First-principles data

trigonal Zr3Nb3Hg2 (P321, trigonal), m/n superlattice, m = 3, n = 3 / SevenNet-0 (machine-learned potential) / shear modulus (Hill average): 25.04 GPa / Young's modulus (Hill average): 69.88 GPa / Poisson's ratio (Hill average): 0.396 / longitudinal speed of sound in a polycrystal: 3.861 km/s / transverse speed of sound in a polycrystal: 1.605 km/s / elastic Debye temperature: 198.0 K
W3Re (P42/mmc) / MACE-MPA-0 (machine-learned potential) / shear modulus (Hill average): 95.97 GPa / Young's modulus (Hill average): 262.3 GPa / elastic constant C11: 487.6 GPa / elastic constant C12: 202.8 GPa / elastic constant C13: 246.4 GPa / elastic constant C33: 610.9 GPa
orthorhombic YNiIr (Imma, orthorhombic), m/n superlattice, m = 1, n = 1 / PET-OMat-S (machine-learned potential) / shear modulus (Hill average): 61.49 GPa / Young's modulus (Hill average): 162.6 GPa / highest zone-centre vibration of the computed cell: 253.3 cm⁻¹ / Poisson's ratio (Hill average): 0.322 / longitudinal speed of sound in a polycrystal: 4.564 km/s / transverse speed of sound in a polycrystal: 2.337 km/s
HfZrS2Se2 (P3m1), 1 + 1 superlattice / rev-vdW-DF2 / shear modulus (Hill average): 26.67 GPa / Young's modulus (Hill average): 65.17 GPa / elastic constant C11: 133.3 GPa / elastic constant C12: 26.92 GPa / elastic constant C13: 10.77 GPa / elastic constant C33: 43.19 GPa
orthorhombic MgCdSeS (I2_12_12_1, orthorhombic), m/n superlattice, m = 1, n = 1 / PET-OMAD-S (machine-learned potential) / shear modulus (Hill average): 14.70 GPa / Young's modulus (Hill average): 40.36 GPa / highest zone-centre vibration of the computed cell: 330.0 cm⁻¹
trigonal Zn4SeSTe2 (P3m1, trigonal), m/n superlattice, m = 1, n = 1 / Stillinger-Weber (force field) / shear modulus (Hill average): 34.70 GPa / Young's modulus (Hill average): 91.85 GPa / elastic constant C11: 152.8 GPa / elastic constant C12: 75.32 GPa / elastic constant C13: 53.53 GPa / elastic constant C33: 121.0 GPa
triclinic ordered Zr0.5Ti0.5Cl4 (P-1, triclinic), m/n superlattice, m = 2, n = 2 / MACE-MPA-0+D3(BJ) (machine-learned potential) / shear modulus (Hill average): 7.21 GPa / Young's modulus (Hill average): 18.46 GPa / Poisson's ratio (Hill average): 0.280
WMoCSi (P3m1) / PET-OMat-S (machine-learned potential) / shear modulus (Hill average): 139.5 GPa / Young's modulus (Hill average): 354.8 GPa / elastic constant C11: 390.2 GPa / elastic constant C12: 191.7 GPa / elastic constant C13: 176.6 GPa / elastic constant C33: 462.1 GPa
orthorhombic CdHgSSe (P222_1, orthorhombic), m/n superlattice, m = 1, n = 1 / PET-MAD-S 1.6 (machine-learned potential) / shear modulus (Hill average): 13.72 GPa / Young's modulus (Hill average): 37.79 GPa / Poisson's ratio (Hill average): 0.377 / longitudinal speed of sound in a polycrystal: 3.298 km/s / transverse speed of sound in a polycrystal: 1.464 km/s / elastic Debye temperature: 163.0 K
monoclinic Al2Ga2PAs2Sb (Cm, monoclinic), m/n superlattice, m = 2, n = 2 / DFT (PBE) / shear modulus (Hill average): 38.03 GPa / Young's modulus (Hill average): 94.55 GPa / Poisson's ratio (Hill average): 0.243 / Vickers hardness (empirical estimate): 5.742 GPa / longitudinal speed of sound in a polycrystal: 5.161 km/s / transverse speed of sound in a polycrystal: 3.007 km/s
FeCoPtNi (P4/mmm) / PET-OMat-S (machine-learned potential) / shear modulus (Hill average): 91.58 GPa / Young's modulus (Hill average): 236.4 GPa / elastic constant C11: 280.2 GPa / elastic constant C12: 132.9 GPa / elastic constant C13: 159.7 GPa / elastic constant C33: 232.9 GPa
orthorhombic MoWGe2Si2 (Cmm2, orthorhombic), m/n superlattice, m = 2, n = 2 / PET-OMat-S (machine-learned potential) / shear modulus (Hill average): 138.3 GPa / Young's modulus (Hill average): 331.3 GPa / Poisson's ratio (Hill average): 0.198 / longitudinal speed of sound in a polycrystal: 6.318 km/s / transverse speed of sound in a polycrystal: 3.879 km/s / elastic Debye temperature: 522.9 K
monoclinic MgZnSi2O6 (Cm, monoclinic), m/n superlattice, m = 1, n = 1 / SevenNet-l3i5 (machine-learned potential) / shear modulus (Hill average): 48.01 GPa / Young's modulus (Hill average): 130.8 GPa / highest zone-centre vibration of the computed cell: 914.8 cm⁻¹ / Poisson's ratio (Hill average): 0.362 / longitudinal speed of sound in a polycrystal: 7.367 km/s / transverse speed of sound in a polycrystal: 3.427 km/s
trigonal CoPtNi (P3m1, trigonal) / EAM (force field) / shear modulus (Hill average): 57.77 GPa / Young's modulus (Hill average): 157.2 GPa / elastic constant C11: 288.2 GPa / elastic constant C12: 155.9 GPa / elastic constant C13: 129.4 GPa / elastic constant C33: 280.6 GPa
rhombohedral ScTlS2 (R-3m, rhombohedral) / PET-OMat-S (machine-learned potential) / shear modulus (Hill average): 28.68 GPa / Young's modulus (Hill average): 72.53 GPa / elastic constant C11: 91.22 GPa / elastic constant C12: 27.54 GPa / elastic constant C13: 31.73 GPa / elastic constant C33: 98.26 GPa
monoclinic SnGeTeSe (Cm, monoclinic), m/n superlattice, m = 2, n = 2 / PET-MAD-S 1.6 (machine-learned potential) / shear modulus (Hill average): 17.79 GPa / Young's modulus (Hill average): 44.15 GPa / highest zone-centre vibration of the computed cell: 186.7 cm⁻¹ / Poisson's ratio (Hill average): 0.241 / longitudinal speed of sound in a polycrystal: 2.996 km/s / transverse speed of sound in a polycrystal: 1.750 km/s
orthorhombic In4AsPSb2 (P222_1, orthorhombic), m/n superlattice, m = 2, n = 2 / PET-MAD-S 1.6 (machine-learned potential) / shear modulus (Hill average): 22.90 GPa / Young's modulus (Hill average): 59.70 GPa
1T-hafnium disulfide (P-3m1, trigonal) / PBE+D3(BJ) / shear modulus (Hill average): 29.14 GPa / Young's modulus (Hill average): 70.67 GPa / elastic constant C11: 146.2 GPa / elastic constant C12: 27.22 GPa / elastic constant C13: 9.08 GPa / elastic constant C33: 46.22 GPa
orthorhombic Mg3AsP (Cmme, orthorhombic), m/n superlattice, m = 1, n = 1 / MACE-MPA-0+D3(BJ) (machine-learned potential) / shear modulus (Hill average): 27.76 GPa / Young's modulus (Hill average): 71.86 GPa / highest zone-centre vibration of the computed cell: 366.8 cm⁻¹
trigonal Be2YNbSiGe (P-3m1, trigonal), m/n superlattice, m = 2, n = 2 / PET-OMAD-S (machine-learned potential) / shear modulus (Hill average): 110.4 GPa / Young's modulus (Hill average): 257.6 GPa / elastic constant C11: 291.0 GPa / elastic constant C12: 73.22 GPa / elastic constant C13: 53.61 GPa / elastic constant C33: 227.6 GPa
tetragonal ordered Rb0.5K0.5Cl (P4/mmm, tetragonal), m/n superlattice, m = 3, n = 3 / DFT (PBE) / shear modulus (Hill average): 7.99 GPa / Young's modulus (Hill average): 20.91 GPa / Poisson's ratio (Hill average): 0.309 / longitudinal speed of sound in a polycrystal: 3.259 km/s / transverse speed of sound in a polycrystal: 1.714 km/s / elastic Debye temperature: 184.0 K [lab value: Rb0.5K0.5Cl (alloy, rock salt, Fm-3m): shear modulus 8.34 GPa (300 K, Hill average from single-crystal constants, resonance), Poisson's ratio 0.288 (300 K, Hill average from single-crystal constants, resonance), longitudinal speed of sound 3.393 km/s (300 K, Hill average from single-crystal constants, resonance), transverse speed of sound 1.851 km/s (300 K, Hill average from single-crystal constants, resonance), Debye temperature 191 K (300 K, from elastic constants, Hill average from single-crystal constants, resonance)]
monoclinic V2TaTiC4 (P2/m, monoclinic), m/n superlattice, m = 1, n = 1 / SevenNet-l3i5 (machine-learned potential) / shear modulus (Hill average): 161.6 GPa / Young's modulus (Hill average): 409.3 GPa / Poisson's ratio (Hill average): 0.266 / longitudinal speed of sound in a polycrystal: 7.983 km/s / transverse speed of sound in a polycrystal: 4.507 km/s / elastic Debye temperature: 695.6 K
tetragonal NbW2CrAs2 (P4mm, tetragonal) / PET-OMat-S (machine-learned potential) / shear modulus (Hill average): 100.9 GPa / Young's modulus (Hill average): 249.2 GPa / elastic constant C11: 314.3 GPa / elastic constant C12: 142.8 GPa / elastic constant C13: 67.53 GPa / elastic constant C33: 251.6 GPa
orthorhombic FeSeS (P2_12_12, orthorhombic), m/n superlattice, m = 2, n = 2 / DFT (PBE) / shear modulus (Hill average): 102.3 GPa / Young's modulus (Hill average): 241.4 GPa / Poisson's ratio (Hill average): 0.180 / longitudinal speed of sound in a polycrystal: 6.608 km/s / transverse speed of sound in a polycrystal: 4.129 km/s / elastic Debye temperature: 544.4 K